First-principles data

[PET-OMat-S (machine-learned potential)] ZrSn2Se6, neutral Zr-on-Sn antisite in a sheet, 36-atom cell, from the pure elements: formation energy = -3.10 eV
[B3LYP] monoclinic Pb3Cd5S6Te2 in Cm, no. 8: calculated widest gap near the Fermi level = 1.989 eV, calculated gap between filled and empty levels = 1.989 eV